First-principles data

AlCu2 in I4/mmm, no. 139 / SevenNet-0 (machine-learned potential) / lowest optical phonon at the zone centre (negative if imaginary) 160.1 cm⁻¹
NiSi in Pmmn, no. 59, applied [010]–[100] shear of +3% / LDA / lowest optical phonon at the zone centre (negative if imaginary) 175.5 cm⁻¹
CdLa2O6Pb in R3, no. 146 / MACE-MPA-0 (machine-learned potential) / lowest optical phonon at the zone centre (negative if imaginary) 93.01 cm⁻¹
BiBr3Cl3HgNa in P1, no. 1 / r2SCAN / lowest optical phonon at the zone centre (negative if imaginary) 30.50 cm⁻¹ / mean electronic relative permittivity 3.365 / long-wavelength refractive index (mean over directions) 1.835